| Formula | Space group | Case | Functional | Result |
|---|---|---|---|---|
| Li3LaBi2 | P-3m1 | - | r2SCAN | rms displacement at 298 K (Li, c) 0.163 Å; rms displacement at 298 K (Li, perpendicular to c) 0.152 Å; rms displacement at 298 K (La, c) 0.095 Å; rms displacement at 298 K (La, perpendicular to c) 0.096 Å; rms displacement at 298 K (Bi, c) 0.101 Å; rms displacement at 298 K (Bi, perpendicular to c) 0.097 Å |
| Ta2O5 | Pmmn | electrons | r2SCAN + spin-orbit coupling | Seebeck coefficient at 900 K (doping 1e+18 per cm³) -691 μV/K; Seebeck coefficient at 900 K (doping 1e+19 per cm³) -493 μV/K; Seebeck coefficient at 900 K (doping 1e+20 per cm³) -299 μV/K; Seebeck coefficient at 900 K (doping 1e+21 per cm³) -130 μV/K |